Calculated properties

Task: estimate the DFT-r2SCAN result for BaSr15Sc32O64 [Fmm2].
Answer: magnetic moment 0.00 μB per atom

Q: What does DFT-r2SCAN give for BaLa2ZnS5 [I4/mcm]?
A: The magnetic moment is 0.00 μB per atom.

Q: What does r2SCANh give for LiAg15Al16Se8S24 [P1]?
A: The volume is 21.9 Å³ per atom.

Q: What does r2SCAN+rVV10 give for Ag2BeSnTe4 [I-4]?
A: The volume is 29.8 Å³ per atom.

Task: estimate the DFT-r2SCAN result for Al3Ca [P63/mmc].
Answer: volume 21.0 Å³ per atom

Task: estimate the the study of adsorption in HSE06+D4 (starting from r2SCAN's structures) result for SSn3Zr5(11-22) surface [P63/mcm].
Answer: adsorption energy of H by HSE06+D4 -1.31 eV

Q: What does DFT-r2SCAN give for Fe3Ir2(11-2) surface [C2/m]?
A: The work function is 5.08 eV.

Q: What does the study of adsorption in HSE06 (starting from r2SCAN's structures) give for the (110) surface of Li2MgGeTe4 [I-4]?
A: The adsorption energy of CO by HSE06 is -0.29 eV.